Calculated properties

r²SCAN on HSE06 geometries predicts that Al on Ga's site next to Fe on Ga's site in wurtzite GaN [P63mc] (charge 0, spin 5/2, about C1 symmetry, nucleus: Ga with 4 N at 1.95 Å, 3.2 Å from the atom with the most spin) (remark: the isotropic part lacks core polarization; in a test radical the isotropic part was over 25% off the all-electron value) has an A_iso(⁶⁹Ga) of 7.49 MHz and a ⁶⁹Ga anisotropic hyperfine parameter b (A∥ = a + 2b) of 1.01 MHz.